Calculated properties

## La4AsPSe2 (C2)
DFT-PBEsol results
enthalpy of formation: -1.8 eV per atom

## Ag2MnCr2S6 (C2/m)
DFT (LDA) results
remark: doubtful: it includes the strain energy of another functional's geometry
enthalpy of formation: -0.5 eV per atom

## NiBiTe (Pmn2_1)
hybrid DFT (HSE06) results
remark: doubtful: it includes the strain energy of another functional's geometry
enthalpy of formation: -0.2 eV per atom

## post-titanite CaGe2O5
r²SCAN+rVV10 results
remark: doubtful: it includes the strain energy of another functional's geometry
enthalpy of formation: -2.4 eV per atom